{"formula": "YPS4", "sg": "I-4", "xc": "GGA-PBE", "E_form [eV per atom]": -0.9}
{"formula": "Ti4S2Se3Te3", "sg": "P3m1", "xc": "rVV10", "electronic density of states near the Fermi level (within about 0.4 eV) [states/eV per atom]": 0.721}
{"formula": "InSc5N6", "sg": "P-6m2", "xc": "B3LYP", "computed bandgap energy [eV]": 2.6}
{"formula": "Ti2PdNiSi4", "sg": "Pm", "xc": "GGA-PBEsol", "cell volume per atom [Å³/atom]": 14}